Calculated properties

formula; theory; remark; result
I4mm BaSrTi₂O₆(100) [perovskite (110)] grown on R3̄m RbErO₂(101̄1); r2SCAN+rVV10; -; "interface separation energy 1.08 J m-2; shortest nearest-neighbour distance across the interface 1.87 angstrom; dipole potential step across the interface 3.09 eV"
P63/mmc RhTe(10-10) on R-3m NaInSe2(10-14); r2SCAN+rVV10; this method failed a lab check: work of separation; interface separation energy 0.35 J m-2
I4̄2d CuGaTe₂(110) grown on F4̄3m GaSb(110); r2SCAN+rVV10; -; "interface separation work (W_sep) 1.13 J m-2; smallest atom-to-atom distance between the two slabs 2.52 angstrom; potential energy step across the interfacial dipole layer 0.07 eV"
C2/m Lu₂Si₂O₇(110) grown on P6₃/mmc LaSeF(101̄0); r2SCAN+rVV10; -; "interface separation energy 0.87 J m-2; shortest nearest-neighbour distance across the interface 2.09 angstrom; dipole potential step across the interface 0.42 eV"